| compound | space group | case | method | remark | result |
|---|---|---|---|---|---|
| face-centered cubic palladium | - | $\mathrm{Ag_{Pd}}$, on 1 of 27 sublattice sites | DFT-PBEsol | doubtful | mean density of states in a window of roughly ±0.4 eV centred on E$_{F}$ 1.579 states/eV per atom |
| Sc$_{2}$YN$_{3}$ | C2/m | $\mathrm{V_{Sc}}$[0] (site 1 of 3), 24 atoms/cell | DFT-PBE | - | mean radial displacement of the defect's first coordination shell (positive outward) 0.126 Å; greatest distance moved by any host atom 0.134 Å |
| AgLiCl2 | R-3m | (10-10) surface, 8.6 Å film | DFT-PBEsol | - | ionisation energy 5.82 eV |
| Fe$_{2}$AsCl | P4mm | 2D sheet, N = 3 layers | DFT (LDA) | doubtful | work function 4.82 eV |